Simulation summary

According to r2SCAN, Mg1 V1 Zn6 (space group P4/mmm) has a shear modulus of 43.7 GPa, a Young's modulus of 112 GPa, a Poisson ratio of 0.28, a density of 6.54 g/cm³, a hydrostatic bulk modulus of 86.3 GPa and a universal anisotropy index of 1.7.

At the r2SCAN+rVV10 level, Ag1 Co1 Te2 (space group R$\bar{3}$m) shows a shear modulus of 14.3 GPa, a Young's modulus of 39.8 GPa, a Poisson ratio of 0.40, a density of 7.18 g/cm³, a hydrostatic bulk modulus of 59.1 GPa and a universal anisotropy index of 13.

According to r2SCAN, Al2 Au4 Mg3 (space group C2/m) has a shear modulus of 27.0 GPa, a Young's modulus of 74.0 GPa, a Poisson ratio of 0.37, a density of 9.39 g/cm³, a hydrostatic bulk modulus of 93.2 GPa and a universal anisotropy index of 3.0.

According to r2SCAN, Ag1 S3 Sc1 Sr1 (space group P2$_{1}$/m) has a shear modulus of 29.2 GPa, a Young's modulus of 75.0 GPa, a Poisson ratio of 0.29, a density of 4.27 g/cm³, a hydrostatic bulk modulus of 56.0 GPa and a universal anisotropy index of 1.3.

According to r2SCAN, F1 O4 V1 Zr1 (space group C2/m) has a shear modulus of 43.9 GPa, a Young's modulus of 118 GPa, a Poisson ratio of 0.35, a density of 3.97 g/cm³, a hydrostatic bulk modulus of 128 GPa and a universal anisotropy index of 2.1.

According to r2SCAN, Au1 N2 S1 Ti4 (space group P$\bar{6}$m2) has a shear modulus of 91.9 GPa, a Young's modulus of 238 GPa, a Poisson ratio of 0.29, a density of 7.31 g/cm³, a hydrostatic bulk modulus of 190 GPa and a universal anisotropy index of 0.02.

At the r2SCAN level, BaAl2P2 (space group P21/m) shows a shear modulus of 34.5 GPa, a Young's modulus of 85.3 GPa, a Poisson ratio of 0.24, a density of 3.47 g/cm³, a hydrostatic bulk modulus of 53.5 GPa and a universal anisotropy index of 0.91.

According to r2SCAN, Sc4RhIn3 (space group P4/mmm) has a shear modulus of 40.2 GPa, a Young's modulus of 104 GPa, a Poisson ratio of 0.29, a density of 6.22 g/cm³, a hydrostatic bulk modulus of 82.1 GPa and a universal anisotropy index of 0.91.